O vacancy with added N near the amorphous HfO2/amorphous In2O3 interface, a-HfO2 side of interface 1, d = 0.0 Å / HSE06 (remark: one site in one model; one charge is only metastable; this method missed its lab check) / defect level (+1/0) above EV of a-In2O3: 2.06 eV